First-principles data

Task: estimate the r2SCAN result for Sr2ThAg2S5 [C2/m, No. 12].
Answer: mean electron mass 0.60 m_e

Task: estimate the WC result for ordered Rb0.5Na0.25Li0.25Br [P4mm, No. 99].
Answer: mean electron mass 0.38 m_e

Task: estimate the r2SCAN result for MgCN2 [R-3m] (at 16 GPa).
Answer: mean electron mass 0.94 m_e

Task: estimate the PBEsol result for BeCdZn4S2TeSe3 [P1].
Answer: mean electron mass 0.13 m_e

Task: estimate the PBEsol result for ordered Ga0.8Al0.2Sb [I-4m2, No. 119] (remark: doubtful: the gap is so narrow that the bands may be inverted).
Answer: mean electron mass 0.02 m_e

Task: estimate the r2SCAN result for GaAl4As5 [Imm2] (remark: doubtful).
Answer: mean electron mass 0.32 m_e

Q: What does LDA give for ordered AsSeI0.75Br0.25 [Cm, No. 8]?
A: The mean electron mass is 0.20 m_e.

Q: What does r2SCAN give for La4SeS3F4 [Fmm2]?
A: The mean electron mass is 0.43 m_e.

Q: What does r2SCAN give for MgHgZnSe3 [Cm, No. 8]?
A: The mean electron mass is 0.12 m_e.

Q: What does HSE12s give for BaAu2SiSe2Te2 [C2]?
A: The mean electron mass is 0.43 m_e.

Task: estimate the r2SCAN result for MgAg2GeSSe3 [Cm, No. 8].
Answer: mean electron mass 0.15 m_e

Task: estimate the LDA result for K2CoO2F [P-3m1] (remark: doubtful).
Answer: mean electron mass 3.68 m_e

Q: What does mTASK give for HRhSe2 [Pmn21, No. 31] (remark: doubtful)?
A: The mean electron mass is 0.20 m_e.

Task: estimate the HSE06 result for NbRhPb [F-43m, No. 216].
Answer: mean electron mass 0.25 m_e

Q: What does PBEsol give for TlGaCl6 [R-3, No. 148]?
A: The mean electron mass is 0.40 m_e.

Task: estimate the optPBE-vdW result for CaZn2PBr3 [Pm, No. 6] (remark: doubtful: it relaxed to a cell whose proportions differ from the given one's by over 8%).
Answer: mean electron mass 0.23 m_e